First-principles data

YScSe₃ (Pnma, No. 62), at 600 kelvin
functional: DFT-r2SCAN
phonon thermal conductivity: 0.98 W/m·K
isotopically pure lattice thermal conductivity: 0.99 W/m·K
lattice contribution to the thermal conductivity with 100 nm grains: 0.89 W/m·K
phonon thermal diffusivity: 0.59 mm²/s
C_V per unit volume: 1.68 MJ/(m³ K)
heat-capacity-weighted mean anharmonic linewidth relative to frequency (%): 5.4

Sr₂Ca(AsO₄)₂ (R3̄m, No. 166), n-type carriers
functional: r2SCAN + SOC
S at carrier concentration 1e+18 cm⁻³ and T = 300 K: -385 uV/K
S at carrier concentration 1e+19 cm⁻³ and T = 300 K: -196 uV/K
S at carrier concentration 1e+20 cm⁻³ and T = 300 K: -60 uV/K

K2(H6TeO6)(SeO4) (C2/c)
functional: DFT-r2SCAN
P_sp: 0.0 μC/cm2

Ba₂Fe₂Ti₄O₁₃ (C2/m, No. 12)
functional: r2SCAN+U
net spin moment: 0.00 μ_B/atom

Pr₃Au₃Sb₄ (I4̄3d, No. 220)
functional: r2SCAN+rVV10
average on-site harmonic force constant for praseodymium: 101 N/m
average on-site harmonic force constant for gold: 100 N/m
average on-site harmonic force constant for antimony: 106 N/m

α-boron oxide
functional: DFT-r2SCAN
frequency ω of the strongest infrared-active mode: 1262 cm^-1
I_IR of the strongest band: 2419 km/mol
total infrared absorption intensity: 5528 km/mol
max. polar LO freq.: 1588 cm^-1

RuIrF₆ (R3̄, No. 148)
functional: DFT-r2SCAN
1D u_rms(Ru) at 298 K: 0.072 Å
1D u_rms(Ir) at 298 K: 0.072 Å
1D u_rms(F) at 298 K: 0.103 Å

spinel zinc aluminum selenide
functional: DFT-r2SCAN
frequency ω of the strongest infrared-active mode: 282 cm^-1
I_IR of the strongest band: 2471 km/mol
total infrared absorption intensity: 3114 km/mol
max. polar LO freq.: 386 cm^-1

La₂Pd₂Ag (P4/mbm, No. 127)
functional: DFT-r2SCAN
Drude plasma frequency: 3.5 eV
Fermi-surface rms of the electron group velocity: 0.38 ×10⁶ m/s
logarithmic average phonon frequency ω_log: 7.7 meV
coupling-weighted RMS phonon energy: 9.3 meV
λ⟨(ħω)²⟩: 52 meV²
λ-weighted median phonon energy: 7.9 meV

KCdAu₃(CN)₆ (P312, No. 149)
functional: DFT-r2SCAN
average on-site harmonic force constant for potassium: 37 N/m
average on-site harmonic force constant for cadmium: 106 N/m
average on-site harmonic force constant for gold: 192 N/m
average on-site harmonic force constant for carbon: 727 N/m
average on-site harmonic force constant for nitrogen: 649 N/m

Nd2Sn2O7 (Fd-3m), at 300 K
functional: DFT-r2SCAN
phonon thermal conductivity: 5.7 W/m·K
isotopically pure lattice thermal conductivity: 5.7 W/m·K
lattice contribution to the thermal conductivity with 100 nm grains: 3.1 W/m·K
phonon thermal diffusivity: 2.4 mm²/s
C_V per unit volume: 2.40 MJ/(m³ K)
heat-capacity-weighted mean anharmonic linewidth relative to frequency (%): 2.6

Sc₂Rh₅SiB₂ (P4/mbm, No. 127)
functional: r2SCAN + SOC
remark: The undoped crystal's own electrons and holes change the coefficient by 10 μV/K or more up to 10²¹ per cm³ at 300 K, up to 10²¹ at 600 K and up to 10²¹ at 900 K, and the second set's often at heavier doping and lower temperature too. Those values, of which some even have their sign reversed, hang on the overlap, and on giving electrons and holes the same relaxation time. r2SCAN can close a real gap. HSE06 gives these bands no gap
undoped conductivity σ along lattice vector a divided by scattering time τ at 300 K: 36 ×10¹⁸ per Ω m s
undoped conductivity σ along lattice vector a divided by scattering time τ at 600 K: 36 ×10¹⁸ per Ω m s
undoped conductivity σ along lattice vector a divided by scattering time τ at 900 K: 39 ×10¹⁸ per Ω m s
σ_cc/τ at zero doping and T = 300 K: 550 ×10¹⁸ per Ω m s
σ_cc/τ at zero doping and T = 600 K: 530 ×10¹⁸ per Ω m s
σ_cc/τ at zero doping and T = 900 K: 510 ×10¹⁸ per Ω m s

BiGeF₇ (P2₁, No. 4)
functional: DFT-r2SCAN
max. EO coefficient r_ij: 2.35 pm/V
maximum electro-optic figure of merit n³r: 9.47 pm/V
maximum electro-optic figure of merit n³r/ε (ε along the field): 0.84 pm/V

RbCrV₂O₇ (P2/c, No. 13), at 600 kelvin
functional: r2SCAN+U
median speed of the phonons responsible for heat conduction along the easiest heat-flow direction: 2.0 km s⁻¹
median lifetime of the phonons responsible for heat conduction along the easiest heat-flow direction: 1.9 ps

CaAlO(BO₃) (Ccc2, No. 37), at 600 kelvin
functional: DFT-r2SCAN
phonon thermal conductivity: 2.2 W/m·K
isotopically pure lattice thermal conductivity: 2.2 W/m·K
lattice contribution to the thermal conductivity with 100 nm grains: 1.9 W/m·K
phonon thermal diffusivity: 0.79 mm²/s
C_V per unit volume: 2.73 MJ/(m³ K)
heat-capacity-weighted mean anharmonic linewidth relative to frequency (%): 4.6

MgZnSeS (R3m, No. 160)
functional: DFT-r2SCAN
mean LO phonon frequency ω_LO: 40 meV

Bi2Sn3Te6 (R-3m)
functional: r2SCAN+rVV10
formation energy from the elements: -0.28 eV per atom

Cs₂Al₂O(AsO₄)₂ (P1̄, No. 2), n-type carriers
functional: r2SCAN + SOC
S at carrier concentration 1e+18 cm⁻³ and T = 300 K: -400 uV/K
S at carrier concentration 1e+19 cm⁻³ and T = 300 K: -210 uV/K
S at carrier concentration 1e+20 cm⁻³ and T = 300 K: -67 uV/K

FeAsP (Pmn2₁, No. 31), at 300 kelvin
functional: DFT-r2SCAN
50% quantile of the κ_L-weighted phonon frequency distribution for a 100 nm grain size: 162 cm^-1
90% quantile of the κ_L-weighted phonon frequency distribution for a 100 nm grain size: 300 cm^-1

MgZn₃S₄ (I4̄2m, No. 121), p-type conduction
functional: r2SCAN + SOC
S at carrier concentration 1e+18 cm⁻³ and T = 300 K: 606 uV/K
S at carrier concentration 1e+19 cm⁻³ and T = 300 K: 409 uV/K
S at carrier concentration 1e+20 cm⁻³ and T = 300 K: 224 uV/K
S at carrier concentration 1e+21 cm⁻³ and T = 300 K: 79 uV/K

Ba7Ag(BO3)6 (P-1)
functional: DFT-r2SCAN
relative change in cell parameter a (%) for a relative volume change of 1%: 0.32
percentage b-axis strain at 1% volumetric strain: 0.35
per cent change in c-axis length for a unit-cell volume change of 1 per cent: 0.49

Ag₂SiP₂ (I4̄2d, No. 122)
functional: DFT-r2SCAN
max. polar LO freq.: 527 cm^-1

Cs₂CdTe₂ (Ibam, No. 72), at 300 kelvin
functional: r2SCAN+rVV10
phonon thermal conductivity: 0.63 W/m·K
isotopically pure lattice thermal conductivity: 0.63 W/m·K
lattice contribution to the thermal conductivity with 100 nm grains: 0.53 W/m·K
phonon thermal diffusivity: 0.69 mm²/s
C_V per unit volume: 0.91 MJ/(m³ K)
heat-capacity-weighted mean anharmonic linewidth relative to frequency (%): 3.6

1T-zirconium disulfide (P3̄m1, No. 164)
functional: r2SCAN and r2SCAN+rVV10
ε_s: 30.0
measured: static permittivity = 34.5 (in the basal plane, infrared reflectivity)